Simulation summary

DFT-PBEsol run on polar orthorhombic (Pca21) Hf0.5Zr0.5O2 with Ce on 6.25% of the cation sites, stress-free, one quasi-random Hf15Zr15Ce2O64 cell (remark: not checked against measurements) finished: calculated band gap (counting any defect levels) = 2.1 eV
r2SCAN+rVV10 run on methylated amorphous SiO2 (a model of SiOCH), with 2.8 Si-CH3 and 1.4 OH per nm², reaction O-H* + Hf(MeCp)2Me(OMe) → O-Hf(MeCp)2(OMe)* + CH4 (Hf(MeCp)2Me(OMe) = methoxo(methyl)bis(methylcyclopentadienyl)hafnium), 1.45 nm² cell (remark: not checked against measurements; one patch of a glass that a learned potential made; the slab may have a lower form) finished: reaction energy (from the separated reactants to the adsorbed products) = -2.66 eV, reaction energy (from the separated reactants to the separated products) = -2.48 eV, desorption energy of the gaseous product = 0.18 eV
B3LYP-D4/C-PCM run on the transition state in the aqueous cleavage of the P-O bond of PO(OH)2-OSi(OH)3 (a cluster model of phosphosilicate glass) by H3PO4, 3 further explicit waters, etchant at 1 mol/L, direct path with no adduct; at this point: P-O forms, P-O breaks and H transfer finished: P-O distance (bond to the leaving group) = 4.374 Å, magnitude of the imaginary frequency = 173 cm-1, P-O distance (forming bond) = 2.277 Å, angle between the forming bond and the bond to the leaving group = 75 degrees
DFT-r2SCAN run on amorphous In-Ga-Zn-O (In:Ga:Zn = 4:2:3), O atom (bonded to 2 In and 1 Ga; 2.71 Å from the defect) at an O vacancy (charge +2; the missing O was bonded to 2 In, 1 Ga and 1 Zn; nearest metals Zn at 2.0 Å, In at 2.2 Å, Ga at 2.3 Å, In at 2.6 Å and Zn at 3.1 Å) (remark: not checked against measurements; a learned potential made the glass; without the cell's charged background, about 0.2 eV higher per unit of positive charge; with the core hole its sign may differ) finished: initial-state O 1s binding-energy shift (relative to its element's mean in the defect-free film) = 0.14 eV, initial-state O 1s binding-energy shift (relative to the same atom without the defect) = 0.23 eV